Calculated properties

crystal & system & theory & remark & harmonic vibrational wavenumber ν̃ [cm⁻¹] \\
\hline
(101) surface of α-cristobalite SiO$_{2}$ with 4.9 Q³ silanols/nm² & band of the bend of OH bonded to Ir and Si (one mode per cell) at the reacting site after the step O-H* + Ir(EtCp)(cod) → O-Ir(cod)* + EtCpH (cod = 1,5-cyclooctadiene), cell area 1.6 nm² & DFT-PBEsol & such values missed their lab check in r2SCAN+rVV10; another conformer than in r2SCAN+rVV10; the product may have lower forms & 1090 \\